Compound & Space group & System & Theory & Remark & Result \\
\hline
hydroxylated m-HfO2(-111) (2.3 terminal OH and 2.3 μ-OH per nm²) & - & band of the Hf-O stretch of OH bonded to two Hf (the lower in wavenumber of 2 such; one mode per cell) at the reacting site after the step O-H* + HfCl4 → O-HfCl3* + HCl, 1.3 nm² per periodic cell & r2SCAN+rVV10 & not checked against measurements; the product may have lower forms; less sure, as it couples to atoms that were held & IR band intensity per simulation cell (electric field along the surface normal) 4.7 km/mol \\
Cr impurity at the Σ5 (310)[001] symmetric tilt grain boundary in face-centered cubic Cu & - & solute concentration at the boundary of 1 atom/0.81 nm² & r²SCAN & this method missed its lab check & segregation energy at the most stable site, relative to a substitutional site in bulk Cu (negative = favorable segregation) -0.65 eV \\
Ta substituting for Si at the coincidence interface of Si-terminated CoSi2(111) with β-Si3N4(0001) & - & substituting on the most open Si site, one solute atom per 0.49 nm², matched at 4:1 surface cells, rotated by 0°, Si3N4 strained by -1.2% and -1.2% & r²SCAN & not checked against measurements; an idealized interface, with no sites tried inside the Si3N4; depends on the coverage, as the cell is narrow & segregation energy from substitutional solution in the CoSi2 bulk (negative when the solute is bound) -0.01 eV \\
wurtzite GaN & P63mc & Cd on Ga's site next to Mn on Ga's site, charge -1, spin 2, about Cs symmetry, nucleus: Cd with 4 N at 2.17 to 2.22 Å, part of the defect, 3.1 Å from the atom with the most spin & r2SCAN on HSE06 geometries & - & spin density integrated over the atom's Voronoi cell 0.002 electrons \\
α-Al2O3 & R-3c & Ir on Al's site, charge -2, spin 1, about C3 symmetry, nucleus: O with 4 Al at 1.84 to 2.00 Å, 4.87 Å from the atom with the most spin, mean of 3 alike & DD-PBE0 on HSE06 geometries & this charge is never the stable one & ¹⁷O A_iso -1.53 MHz; anisotropic ¹⁷O hyperfine coupling constant b (A∥ = a + 2b) -0.32 MHz; ¹⁷O quadrupolar coupling constant CQ 3.10 MHz; spin density integrated over the atom's Voronoi cell 0.003 electrons \\
β-gallium sesquioxide & #12 & substitutional zirconium impurity at the gallium site next to a substitutional carbon impurity at the oxygen site, lowest-energy configuration for each charge state & r²SCAN & not checked against measurements & algebraically smallest eigenvalue of Pij, the elastic dipole tensor, in the -1 charge state with EF at the valence-band edge (positive if the crystal expands) 17.6 eV; intermediate principal double-force moment of the defect (elastic dipole, positive = expansive), charge -1, Fermi level at the top of the valence band 20.2 eV; highest elastic dipole principal value for the defect with charge -1, Fermi level at the top of the valence band (expansion positive) 22.3 eV \\
β-Si3N4(0001) with 6.0 F and 6.0 NH per nm² & - & etch step (*N)2(*NH)SiF + FNO(g) → (*N)2SiF2 + *NH(NO) (FNO breaking the Si-N back bond (to *NH)), 1.50 nm² cell & r2SCAN+rVV10 & - & bond length d_Si–F in the product for the bond formed in the reaction 1.60 Å; length of the new N-N bond in the product 1.40 Å \\
bare NiSi(010), in the setting Pnma, whose b is the shortest axis & - & N atom (bonded to 2 C and Zr, and to Si of the surface; one of 2 alike) of intact adsorbed Zr(NMe2)4, coverage 0.44 per nm² & PBEsol ΔSCF on r2SCAN+rVV10 geometries & not checked against measurements; the thin slab distorts; the surface is metastable, as it has a lower form; partly dissociated, with a bond stretched by over 18% & N 1s binding energy plus the adsorbate-free surface's work function, minus the 1s binding energy of N bonded to 2 C and Zr in gas-phase Zr(NMe2)4 0.87 eV \\
gaseous Sn(NCO)4 & - & name: tetrakis(isocyanato)tin & binary-encounter-Bethe (BEB) theory on G0W0 levels//ωB97X-D3(BJ) & not checked against measurements & total ionization cross section at an incident electron energy of 12 eV 0.0220 Å²; total ionization cross section at an incident electron energy of 15 eV 1.37 Å²; total ionization cross section at an incident electron energy of 20 eV 4.77 Å²; total ionization cross section at an incident electron energy of 30 eV 11.2 Å²; total ionization cross section at an incident electron energy of 50 eV 17.7 Å²; total ionization cross section at an incident electron energy of 70 eV 19.8 Å² \\
bixbyite diindium trioxide & #206 & substitutional arsenic impurity at the oxygen site, total spin moment of 1 μB in the +4 charge state and 0 μB in the +3 charge state & r²SCAN & it has rearranged away from the named sites; one charge is never the lowest (negative U); this method missed its lab check & (+4/+3) thermodynamic transition level above the valence band edge 0.76 eV; (+4/+3) thermodynamic transition level below the conduction band edge 0.91 eV \\
reaction Si2H6* → 2 SiH3* on Si-terminated PtSi(011) (axes b < a < c) precovered with 15.8 Si per nm² & - & slab cell with a surface area of 1.58 nm² & rev-vdW-DF2 & not checked against measurements; the surface itself rearranges; the layer rearranges into a lower form than its reference; the search may have missed a lower arrangement of the layer & ΔrE for separately adsorbed species -1.44 eV \\
beryllium-doped GaP (F-43m) with a dopant concentration of 3.9×10²⁰ atoms/cm³ (1.56% of the gallium replaced) & - & non-SOC calculation, ordered array of neutral impurities, host at its undoped r2SCAN lattice constants & TASK on r2SCAN geometries & not checked against measurements & computed Eg (undoped host) 2.368 eV \\
free-standing rutile (P42/mnm) TiO2(110) slab with 6 cation layers & - & 2×1 cell, bare, 2 Y_Ti + 1 V_O per 38 Å² cell, dopants in the second cation layer & PBEsol on r2SCAN+rVV10 geometries & not checked against measurements & solution energy (taking up bixbyite Y2O3 and giving off rutile TiO2) 0.454 eV per Y; E_vac offset change vs. undoped film (dopant-side face − far face) 0.28 eV \\
pristine RuAl(110) & - & C atom (bonded to 3 C, and to Ru of the surface) of intact adsorbed (2,4-dimethylpentadienyl)(ethylcyclopentadienyl)ruthenium, areal coverage of 1.00 per square nanometer & PBEsol ΔSCF on r2SCAN+rVV10 geometries & its lab check passed, but had no case like this; partly dissociated, with a bond stretched by over 18% & C 1s binding energy (referenced to the Fermi level, calibrated to one measured line) 284.80 eV \\
B on Ta's site in amorphous Cu50Ta50 & - & mean over sites & r²SCAN & this method missed its lab check; a learned potential made the glass; other atoms move most in some hops; some hops don't start from their lowest state; some hops differ from the host atom's; only 1 site gave a value; sites were chosen for an easy hop of the host's atom & difference in vacancy-mediated diffusion activation energy from Ta self-diffusion, taken as barrier difference less vacancy binding energy 0.56 eV \\
clean AlN(10-10) & - & ordered monolayer of the phosphonic acid C12H24F3O3P (R-PO(OH)2 → RPO3H* + H*, R = 12,12,12-trifluorododecyl, H* on a surface anion) & r2SCAN+rVV10 on rev-vdW-DF2 geometries & not checked against measurements; a small difference, which magnifies errors; at one density or more, protons moved, so the layer isn't quite the equation's product & ΔE_rxn per additional molecule for a coverage change from 2.59 to 3.24 nm⁻² (exothermic if negative) -8.7 eV \\
scission of the Sn-O linkage in Sn(OH)3-OGa(OH)2(H2O), a cluster model for an oxide containing In, Ga, Zn or Sn such as IGZO or ITO, by HF in water & - & plus 3 explicit H2O, etchant conc. 1 M, route beginning with attachment of the incoming group to the metal & ωB97M-V/SMD//B3LYP-D4 & this method missed its lab check; includes the metal's uptake of water; the metal may hold too few waters; forms with a further bridge, which can be much lower, were left out & ΔG(separated reactants → reactant complex) at 25 °C -73.2 kJ mol⁻¹; ΔG at 25 °C from the separated reactants to the first transition state (Sn–F bond formation with hydrogen transfer) -40.1 kJ mol⁻¹; Gibbs free energy of the intermediate (bond intact, new non-water ligand on the metal) relative to the separated reactants at 25 °C -102.5 kJ mol⁻¹; G_rel of transition state 2 (H transfer and Sn–O bond rupture, 25 °C, zero at the isolated reactants) -50.6 kJ mol⁻¹ \\
cubic yttrium sesquioxide & - & substitutional germanium impurity at the yttrium site next to a substitutional germanium impurity at the yttrium site, charge -1, spin 1/2, on the Y site with 6 O at a mean 2.28 Å and the Y site with 6 O at a mean 2.28 Å, about C1 symmetry, nucleus: Ge with 3 O at 1.78 to 1.87 Å, part of the defect and with the most spin & PBEsol on HSE06 geometries & this charge is never the stable one; the isotropic part lacks core polarization & ⁷³Ge isotropic HF parameter a -731 MHz; ⁷³Ge dipolar hyperfine constant T (A∥ = a_iso + 2T) -15.8 MHz \\
near-interface oxygen vacancy in a-Al2O3/a-SiO2 & - & 1.7 Å into the a-SiO2 from interface 1 & HISS & one site in one model; the same calculation in HSE06 missed its lab check & (+2/0) charge transition level above the VBM of amorphous Al2O3 3.37 eV \\
Ni at the Ir/α-Al2O3 coincidence phase boundary, (111) plane of Ir against the Al-terminated (0001) plane of α-Al2O3 & - & most energetically favourable site, 1 impurity atom per 0.77 nm², cell matching 3:1, misorientation 30°, strain on Al2O3 -1.1%/-1.1% & r²SCAN & an idealized interface, with no sites tried inside the Al2O3 & shortest Ni–Ir interatomic distance involving the solute 2.65 Å; net Bader charge of the Ni solute 0.46 e; Hirshfeld magnetic moment of the nickel solute 0.91 Bohr magnetons; Voronoi volume of the Ni solute 13.7 Å^3 \\
amorphous In-Zn oxide (In:Zn = 5:1) & - & O atom (neighbours In at 2.12 Å (which has 6 O), In at 2.17 Å (5 O), In at 2.17 Å (5 O), In at 2.43 Å (6 O); 3.64 Å from the defect) at an O vacancy holding one H (charge +1; as H on metal; the missing O was bonded to 3 In; nearest metals In at 1.9 Å, In at 2.0 Å, In at 2.1 Å, Zn at 3.5 Å and In at 3.5 Å) & HSE06 on r2SCAN geometries & such values missed their lab check; a learned potential made the glass & ¹⁷O quadrupolar coupling constant C_Q 3.19 MHz; electric field gradient asymmetry parameter 0.66 \\
carbon-doped AlSb (F-43m) with a dopant concentration of 5.4×10²⁰ atoms/cm³ (3.12% of the aluminum replaced) & - & neutral dopants in a periodic supercell, lattice constants fixed at the undoped r2SCAN+rVV10 values, without SOC & LAK on r2SCAN geometries & not checked against measurements & energy of the L valley above the CBM (undoped) 0.216 eV; conduction valley shift (EL − Ec)_doped − (EL − Ec)_undoped 0.021 eV; Γ-valley energy relative to the conduction band minimum in the undoped host 0.705 eV; conduction valley shift (EΓ − Ec)_doped − (EΓ − Ec)_undoped -0.065 eV \\
V-substituted Ge (Fd-3m, dopant site fraction 3.12%, dopant density 1.4×10²¹ cm⁻³) & - & periodic dopants in charge state q = 0, undoped lattice parameters from r2SCAN, w/o SOC, CB edge taken as Ec(L) & TASK on r2SCAN geometries & not checked against measurements; the valence band edge is ill-defined & mean energy of the majority-spin V d level in the valence band above the valence band edge -0.99 eV; bottom of the majority-spin V d level in the valence band (above the valence band edge) -2.19 eV; maximum energy of the majority-spin V d level in the valence band, relative to the valence band maximum -0.63 eV; fractional occupation of the majority-channel V d level in the valence band 100 %; share on V of the majority-spin V d level in the valence band 54 % \\
stibnite diantimony trisulfide & - & aluminum interstitial defect & r2SCAN+rVV10 & - & QTAIM charge of the Al atom with the defect in the +3 charge state 2.36 e; QTAIM charge of the Al atom with the defect in the +1 charge state 2.25 e \\
P vacancy near the interface between Al2O3 and In-terminated InP(001) & - & 4.9 Å into the InP from interface 2, the lower cation-terminated (001) face of InP against Al2O3, at a site bonded to 4 In & r²SCAN & one site in one model; the same calculation in HSE06 missed its lab check & +3/+1 CTL relative to the InP VBM 0.01 eV; +1/-1 CTL relative to the InP VBM 0.74 eV \\
Ge (germanium) & - & nitrogen on a lattice site next to nitrogen on a lattice site, at the measured lattice, charge 0, D3d symmetry, local vibrational mode: the 3rd highest of 3 & r²SCAN & the cell may be too small & proportion of the vibrational mode's kinetic energy carried by one atom of the defect's nitrogen pair 0.24; fraction of the mode's kinetic energy on the other of the two defect N atoms 0.23; maximum kinetic energy distribution (KED) fraction among the 6 germanium atoms 1.95 Å from the defect's nitrogen 0.06; fraction of the mode's kinetic energy on a Ge atom 1.95 Å from the defect's N atom (2nd largest fraction among 6 such atoms) 0.06; 3rd largest fractional contribution to the mode kinetic energy among the 6 Ge neighbors 1.95 Å away from the N of the defect 0.06; fraction of the mode's kinetic energy on a Ge atom 1.95 Å from the defect's N atom (4th largest fraction among 6 such atoms) 0.06 \\
individual Pt atom on the (100) surface of Ta & - & - & GGA-PBEsol & the same calculation in r2SCAN+rVV10 missed its lab check on metal adatoms & adatom binding energy relative to the free atom (negative = bound) -8.129 eV \\
Ge-H scission by NH2O⁻ (aq., GeH2(SiH3)-H cluster for SiGe) & - & 3 extra explicit H2O, [etchant] = 1 M, associative pathway & ωB97M-V/C-PCM//B3LYP-D4 & this method missed its lab check; the change with temperature is unreliable; ωB97M-V's barriers for Ge and SiGe are far above those from measured etch rates & per-bond log10 TST rate (rate in s⁻¹) for 1 M etchant at T = 80 °C -6.0 \\
TiO2-terminated tetragonal SrTiO3 (001), bare before modification, with 7.4 O/nm² substituted by 2 Cl each & - & 1.21 nm² slab cell & HSE06//r2SCAN+rVV10 & a rebuilt layer, which a real surface needn't reach & highest occupied state of the slab's upper half relative to the vacuum level -7.99 eV; CBM of the slab's upper half vs. vacuum -4.49 eV \\
diffusion of the pair of substitutional Sn and a vacancy on Si sites along the (011) twin boundary in C54 TiSi2 & - & with a the shortest axis and c the longest & RPBE & not checked against measurements & migration energy barrier in the [100] direction 1.68 eV; migration energy barrier in the [01-1] direction 1.65 eV; excess migration barrier over bulk for the easiest direction 0.82 eV; migration barrier in the easiest direction minus the bulk's, plus the segregation energy -0.21 eV \\
a Si dangling bond (backed by three Si) near the interface of HfO2 on Si(001) & - & 0.6 Å into the Si from interface 1, the upper (001) face of Si against HfO2, total charge 0, reaction: Si-H → bare Si + H on a nearby anion & r2SCAN + harmonic transition-state theory & one path at one site in one model; only H's modes are counted; no tunnelling; the same calculation in HSE06 missed its lab check & hydrogen-to-deuterium isotope effect on the forward reaction rate at 125 °C 2.3; hydrogen-to-deuterium isotope effect on the forward reaction rate at 400 °C 1.8 \\
O vacancy with added Se near the amorphous SiO2/amorphous InGaZnO4 interface & - & 1.3 Å into the a-InGaZnO4 from interface 1 & HSE & one site in one model; the glass itself may hold the carrier; includes a wider rearrangement of the stack; this method missed its lab check & (+2/0) charge transition level above the VBM of amorphous InGaZnO4 2.04 eV \\